Simulation summary

crystal; system; functional; remark; gallium-71 quadrupolar coupling C_Q [MHz]
amorphous InGaZnO4 of low density (4.75 g/cm³); "Ga atom (bonded to 4 O; 3.45 Å from the defect) at interstitial H (charge -1; as H on metal; nearest metals Ga at 1.6 Å, In at 2.9 Å, Zn at 2.9 Å, In at 3.1 Å and Zn at 3.1 Å)"; LAK on r2SCAN geometries; "such values missed their lab check; a learned potential made the glass; the structure isn't a minimum in HSE06; usually not the lowest form at this charge; includes a lasting rearrangement of the glass"; -23.0